Within r2SCAN+rVV10, Rb2Se3 (Cmc21, no. 36) is found to have a net magnetic moment of 0.00 μB/atom.

Ba6Pt2Zn (P-31m, no. 162) was studied in r2SCAN meta-GGA, where its net magnetic moment equals 0.01 μB/atom.

Cu2AlSe3 (Cc, no. 9) was studied in r2SCAN meta-GGA, where its net magnetic moment equals 0.00 μB/atom.

La2TmSi2 (P4/mbm, no. 127) was studied in r2SCAN+rVV10 (remark: 4f moments left out), where its net magnetic moment equals 0.00 μB/atom.

Within r2SCAN meta-GGA, Rb2ZnBr4 (Pnma, no. 62) is found to have a net magnetic moment of 0.00 μB/atom.

Within r2SCAN0, YCuW2O8 (P2/c) is found to have a net magnetic moment of 0.00 μB/atom.

BaCd2P2 (P-3m1, no. 164) was studied in HSE06 hybrid DFT, where its net magnetic moment equals 0.00 μB/atom.

ZrP2Se6 (R3, no. 146) was studied in r2SCAN+rVV10, where its net magnetic moment equals 0.00 μB/atom.